Simulation summary

TiSi3C4 [P-4m2] by r²SCAN → V/N 11.0 Å^3/atom
K<sub>2</sub>AuCuSe<sub>2</sub> [C2/m, monoclinic] by r2SCAN+D3(BJ)-ATM → lowest optical phonon frequency at Γ (imaginary shown as negative) 24.58 cm^-1, average ε<sub>∞</sub> 4.904, directionally averaged long-wavelength refractive index 2.214
CdHgZn<sub>2</sub>Se<sub>4</sub> [R3m, rhombohedral] by SOGGA → shear modulus (VRH average) 18.97 GPa, Young's modulus (Voigt–Reuss–Hill average) 51.34 GPa, elastic stiffness c11 85.50 GPa, elastic stiffness c12 43.35 GPa, elastic stiffness c13 41.38 GPa, elastic stiffness c33 101.8 GPa
PtCu6Zn [P4/mmm] by PBEsol → V/N 12.1 Å^3/atom
RhPtZnCd [Pmmm] by r²SCAN → electronic density of states near the Fermi level (within about 0.2 eV) 0.259 states/eV per atom, Drude ħω_p (rms average over x, y and z) 5.441 eV, direction-averaged resistivity scaling figure of merit (ρ<sub>0λ</sub>) 14.67 10⁻¹⁶ Ω m²
Li2BaAsP [I4mm] by HSE06 → calculated band gap 0.85 eV
Pt<sub>3</sub>Se<sub>4</sub>Te<sub>2</sub> [P3m1, trigonal], at 1 GPa by HSE06+D3(BJ) → electronic density of states near the Fermi level (within about 0.2 eV) 0.238 states/eV per atom
ZrV<sub>4</sub>W [F-43m, cubic] by LAK → electronic density of states near the Fermi level (within about 0.2 eV) 1.550 states/eV per atom
MgZn<sub>2</sub>SSe<sub>2</sub> [Cm, monoclinic], on the lattice of CdZn2SSe2 by PBEsol → calculated smallest direct gap 1.663 eV
Ag<sub>3</sub>TiF<sub>7</sub> [Cm, monoclinic] by LDA → calculated band gap 1.45 eV
Nb<sub>2</sub>CuSi<sub>2</sub> [Immm, orthorhombic] by HSE06 → heat of formation -0.58 eV/atom
BaCa<sub>2</sub>Si<sub>6</sub> [R-3, rhombohedral] by r²SCAN → theoretical density 3.099 g cm⁻³, mean NN distance 2.650 angstrom, a-axis length 6.815 angstrom, c-axis length 15.43 angstrom, mean interatomic distance between barium and its 6 nearest neighbouring atoms 3.193 angstrom, mean interatomic distance between calcium and its 6 nearest neighbouring atoms 3.108 angstrom
Ca<sub>2</sub>PtAu [P4/mmm, tetragonal] by PBEsol → V/N 21.5 Å^3/atom
cubic spinel trigermanium tetranitride by r²SCAN → V/N 9.9 Å^3/atom
Pb<sub>2</sub>H<sub>2</sub>O<sub>2</sub>ClBr [P3m1, trigonal] by r²SCAN → lowest optical phonon frequency at Γ (imaginary shown as negative) 30.58 cm^-1
BaAlCuAs<sub>2</sub> [I-4m2, tetragonal] by PET-OMAD-S (machine-learned potential) → heat of formation -0.68 eV/atom